Calculated properties

| Compound | Case | Theory | Remark | net Ta atom uptake per ALD cycle at 400 °C [atoms/nm²] |
|---|---|---|---|---|
| Ta(CH₃)₃Cl₂/Al(CH₃)₃ thermal ALD of Al₃Ta (Ta(CH₃)₃Cl₂ dosed first) on Al-terminated Al₃Ta(110) | doses: 10 Pa for 2 s then 100 Pa for 10 s, with 5 s purges | a mean-field microkinetic model on r2SCAN+rVV10//rev-vdW-DF2 (worse than guessing on published processes) | this model missed its lab check; growth from the precursor alone may be false; the model has no sink for the precursor's carbon, so any that stays limits growth; saturation is unsure, as dense layers rebuild the surface; the cycles deposit an excess of the co-reactant's metal, with solid C favoured; the co-reactant alone keeps depositing its own metal | 0.00 |